SiO2 on Si(001) under 1.5% biaxial compression, O atom (bonded to 2 Si at 1.63 to 1.69 Å with an angle of 117°; 3.3 Å from the defect's centre; 0.5 Å into the Si from the interface) at a Si dangling bond (backed by three Si, a model of the Pb1 centre) (charge 0; spin moment 1 μB; 1.0 Å into the Si from the interface) in a stack; HSE06 ΔSCF (remark: atoms' shifts narrowly missed their lab check; one small model of the interface; the mean of any spin-split line; includes this model's interface dipole); ΔBE(O 1s) vs. the interior mean of defect-free amorphous SiO2 -1.63 eV
m-HfO2(001) on a-SiO2, O atom (bonded to 4 Hf at 2.10 to 2.45 Å; 2.4 Å from the defect's centre; 2.5 Å into the monoclinic HfO2 from the interface) at an O vacancy (charge +1; spin moment 1 μB; 1.5 Å into the monoclinic HfO2 from the interface) in a stack; r²SCAN ΔSCF on HSE06 geometries (remark: atoms' shifts narrowly missed their lab check; one small model of the interface; the mean of any spin-split line); shift in the oxygen 1s binding energy from its average in the interior of the monoclinic HfO2 in the structure without the defect 0.76 eV
InGaZnO4 in a low-density amorphous state at 5.53 g/cm³, O atom (of a hydroxyl; neighbours Ga at 1.87 Å (which has 4 O), In at 2.22 Å (6 O); H at 0.980 Å; 0.98 Å from the defect) at interstitial H (charge +1; as a hydroxyl; nearest metals Ga at 2.4 Å, In at 2.7 Å, Ga at 2.8 Å, Zn at 2.9 Å and Ga at 2.9 Å); LAK ΔSCF on r²SCAN geometries (remark: a learned potential made the glass; without the cell's charged background, about 0.2 eV higher per unit of positive charge); ΔEB(O 1s) with respect to the pristine-film O average 1.89 eV
amorphous oxide with a metal composition of In:Ga:Zn = 1:1:4, O atom (of a hydroxyl; neighbours Zn at 2.02 Å (which has 4 O), In at 2.10 Å (4 O), Zn at 2.34 Å (5 O); H at 1.009 Å; 1.01 Å from the defect) at interstitial H (charge -1; as a hydroxyl; nearest metals In at 2.5 Å, Zn at 2.7 Å, Zn at 2.7 Å, Zn at 2.7 Å and Zn at 2.7 Å); r²SCAN ΔSCF (remark: a learned potential made the glass; metals trap two of the electrons, and in HSE06 such forms are almost never as stable as charge +1; includes a lasting rearrangement of the glass; without the cell's charged background, about 0.2 eV higher per unit of positive charge); ΔEB(O 1s) with respect to the pristine-film O average 0.28 eV
monoclinic HfO2 (P21/c), Si on Hf's site next to interstitial O, charge -2, on the O site with 3 Hf at 2.04 to 2.14 Å, atom: O with 3 Hf at 2.03 to 2.32 Å and 4 O at 2.42 to 2.63 Å, part of the defect; HSE06 ΔSCF on r²SCAN geometries (remark: such values missed their lab check); O 1s core-level binding energy shift relative to the average over O sites in the perfect crystal -1.36 eV
α-quartz SiO2 (P3221, trigonal), complex formed by the O vacancy and a F dopant on an O site (V_{O}–F_{O}), charge -1, atom: O with 2 Si at 1.59 to 1.75 Å, 2.4 Å from the defect; HSE06 ΔSCF on r²SCAN geometries (remark: such values missed their lab check); EB(O 1s) − EB(O 1s, perfect crystal) -2.30 eV
Mo(110), with half a layer of O in threefold hollows (2×1), O atom (bonded to H and C, and to 2 Mo of the surface) of intact adsorbed MeOH, coverage 0.89 per nm²; RPBE ΔSCF on r²SCAN+rVV10 geometries (remark: not checked against measurements); core-level O 1s binding-energy shift (relative to O bonded to H and C in gaseous MeOH, after adding the adsorbate-free surface's work function) -0.30 eV
indium gallium oxide (amorphous, 1 In per 5 Ga), O atom (of a hydroxyl; neighbours Ga at 1.83 Å (which has 4 O), Ga at 2.07 Å (5 O); H at 0.983 Å; 0.98 Å from the defect) at interstitial H (charge +1; as a hydroxyl; nearest metals Ga at 2.3 Å, Ga at 2.6 Å, Ga at 2.6 Å, Ga at 2.7 Å and Ga at 2.9 Å); LAK ΔSCF on r²SCAN geometries (remark: a learned potential made the glass; without the cell's charged background, about 0.2 eV higher per unit of positive charge); ΔEB(O 1s) with respect to the pristine-film O average 1.19 eV